DFT results

- Ca$_{3}$Hf$_{2}$ZrBi$_{6}$ (C2/m, No. 12): r2SCAN+SOC (remark: doubtful: it includes the strain energy of another functional's geometry) ΔE$_{mix}$ vs. R$\bar{3}$m CaZrBi$_{2}$ and R$\bar{3}$m CaHfBi$_{2}$ -0.184 meV per atom